Simulation summary

At the HSE06+D3 level, WS2 [P-6m2] (at 4.5 GPa) shows an electron effective mass of 0.50 electron masses. At the LDA level, CO2-III [Cmce] (external pressure of 4 GPa) shows an electron effective mass of 1.12 electron masses. According to r2SCAN, K2NiF4-type Ca2GeO4 [I4/mmm] ((001) biaxial strain, ε∥ = +1.5%, ε⊥ = 0) has an electron effective mass of 0.43 electron masses. At the optB88-vdW level, ordered Zr0.75Ti0.25O2 [I-42m] ((001) in-plane biaxial strain of +1.6%) (remark: doubtful) shows an electron effective mass of 1.49 electron masses.